When the reaction In(NH3)* + 3 F* → In vacancy + InF3(NH3)(g) at a top In atom (originally bonded to 3 O and 3 F) on In2O3(111) (bixbyite, Ia-3, fluorinated surface, 3.4 F/nm²) (surface area of 1.78 nm² per cell) is calculated with ωB97M-V//r2SCAN+rVV10 (remark: not checked against measurements; a state may be metastable), the desorption energy of the etch product is 6.01 eV. We ran rev-vdW-DF2//r2SCAN+rVV10 on the reaction Ga(HCOO)3* → Ga vacancy + Ga(HCOO)3(g) at a top Ga atom (originally bonded to 5 F) on GaF3(01-12), fivefold site (surface area of 2.01 nm² per cell) (remark: not checked against measurements; a state may be metastable) and found that its desorption energy of the etch product is 3.98 eV. When the reaction Hf(C2H5)3* + F* → Hf vacancy + HfF(C2H5)3(g) at a top Hf atom (originally bonded to 6 F) on amorphous form of HfF4 (surface area of 1.39 nm² per cell) is calculated with HSE06-D3(BJ)//r2SCAN+rVV10 (remark: not checked against measurements; one site of one small amorphous model), the desorption energy of the etch product is 2.51 eV. When the reaction Sc(CH3)3* → Sc vacancy + Sc(CH3)3(g) at a top Sc atom (originally bonded to 5 F) on ScF3(100), fivefold site (surface area of 1.62 nm² per cell) is calculated with HSE06-D3(BJ)//r2SCAN+rVV10 (remark: not checked against measurements; the vacancy's form may be peculiar to r2SCAN+rVV10), the desorption energy of the etch product is 4.78 eV. When the reaction Hf(CH3CN)* + 4 Cl* → Hf vacancy + HfCl4(CH3CN)(g) at a top Hf atom (originally bonded to 4 O and 3 Cl) on m-HfO2(-111) chlorinated to 9.2 Cl per nm² (surface area of 1.31 nm² per cell) is calculated with HSE06-D3(BJ)//r2SCAN+rVV10 (remark: not checked against measurements; includes the strain of a crowded layer; may include a rearrangement of the surface), the desorption energy of the etch product is 2.29 eV. When the reaction AlH3* → Al vacancy + AlH3(g) at a top Al atom (originally bonded to 4 F and 2 O) on amorphous form of AlOF (after surface restructuring, in a cell of 1.39 nm²) is calculated with ωB97M-V//r2SCAN+rVV10 (remark: not checked against measurements; a state may be metastable; one site of one small amorphous model), the desorption energy of the etch product is 2.99 eV. When the reaction Zr(C2H5)* + 3 F* → ZrF3(C2H5)(g) at the added Zr atom (originally bonded to 6 F) on β-ZrF4(100) with one added ZrF4 unit (1.54 nm² cell) is calculated with HSE06-D3(BJ)//r2SCAN+rVV10 (remark: not checked against measurements), the desorption energy of the etch product is 2.01 eV. We ran RPBE//r2SCAN+rVV10 on the reaction HfCl4* → HfCl4(g) at the added Hf atom (originally bonded to 6 F) on HfF4(100) with a single HfF4 unit added (surface area of 1.52 nm² per cell) (remark: not checked against measurements; a state may be metastable) and found that its desorption energy of the etch product is -0.63 eV. When the reaction Al* + 3 F* → Al vacancy + AlF3(g) at a top Al atom (originally bonded to 5 F) on amorphous form of AlF3 (surface area of 1.39 nm² per cell) is calculated with rev-vdW-DF2//r2SCAN+rVV10 (remark: not checked against measurements; one site of one small amorphous model), the desorption energy of the etch product is 3.69 eV. When the reaction La(CO)2* + 3 Cl* → La vacancy + LaCl3(CO)2(g) at a top La atom (originally bonded to 8 Cl) on (10-10) surface of LaCl3 (surface area of 1.96 nm² per cell) is calculated with HSE06-D3(BJ)//r2SCAN+rVV10 (remark: not checked against measurements; a state may be metastable), the desorption energy of the etch product is 4.75 eV. When the reaction Ni(NH3)* + 2 Cl* → Ni vacancy + NiCl2(NH3)(g) at a top Ni atom (originally bonded to 5 Cl) on (10-14) surface of NiCl2 (surface area of 1.44 nm² per cell) is calculated with rev-vdW-DF2//r2SCAN+rVV10 (remark: not checked against measurements), the desorption energy of the etch product is 2.84 eV. We ran r2SCAN+rVV10 on the reaction MgH* + F* → Mg vacancy + MgHF(g) at a top Mg atom (originally bonded to 5 F) on MgF2(110) (1.58 nm² cell) (remark: not checked against measurements; a state may be metastable) and found that its desorption energy of the etch product is 5.28 eV.